Calculated properties

Within PBEsol on r2SCAN+rVV10 geometries, the 8-formula-unit anatase TiO<sub>2</sub> cell containing 2 Al_Ti and 1 oxygen vacancy (V_O) (lowest arrangement found, (001) film at -2% biaxial strain, space group P1, the ideal anatase cell's axes a ≤ b) (remark: not checked against measurements; the anatase cell is partly reconstructed; functionals give different forms of the anatase cell) is found to have a mean Born effective charge of Al along a of 3.38 e, a mean Born effective charge of Al along b of 3.00 e, a mean Born effective charge of Al along c of 3.71 e, a mean Born effective charge of Ti along a of 5.34 e, a mean Born effective charge of Ti along b of 5.46 e and a mean Born effective charge of Ti along c of 5.03 e. Within PBEsol on r2SCAN+rVV10 geometries, (Al, H) co-doped rutile TiO<sub>2</sub> (1 Ti-site Al and 1 interstitial H in 8 f.u.) (lowest arrangement found, (110) film clamped to the lattice of IrO2, space group P1, the ideal rutile cell's axes a ≤ b) (remark: not checked against measurements) is found to have a mean Born effective charge of Al along a of 3.66 e, a mean Born effective charge of Al along b of 3.58 e, a mean Born effective charge of Al along c of 3.82 e, a mean Born effective charge of Ti along a of 5.82 e, a mean Born effective charge of Ti along b of 5.95 e and a mean Born effective charge of Ti along c of 6.15 e. (Al, Sb) co-doped rutile TiO<sub>2</sub> with 1 Al and 1 Sb on Ti sites in 16 formula units (lowest arrangement found, stress-free, space group Fmm2, the ideal rutile cell's axes a ≤ b) was studied in PBEsol on r2SCAN+rVV10 geometries (remark: not checked against measurements), where its mean Born effective charge of Al along a equals 3.77 e, its mean Born effective charge of Al along b equals 3.77 e, its mean Born effective charge of Al along c equals 3.74 e, its mean Born effective charge of O along a equals -2.94 e, its mean Born effective charge of O along b equals -2.94 e and its mean Born effective charge of O along c equals -3.55 e. rutile TiO<sub>2</sub> with 2 Ti replaced by Al and 1 oxygen vacancy in a supercell of 8 formula units (lowest arrangement found, (110) film strained 50% of the way to the lattice of MoO2, space group Cm, the ideal rutile cell's axes a ≤ b) was studied in PBEsol on r2SCAN+rVV10 geometries (remark: not checked against measurements), where its mean Born effective charge of Al along a equals 3.41 e, its mean Born effective charge of Al along b equals 3.41 e, its mean Born effective charge of Al along c equals 3.53 e, its mean Born effective charge of Ti along a equals 5.15 e, its mean Born effective charge of Ti along b equals 5.15 e and its mean Born effective charge of Ti along c equals 6.51 e.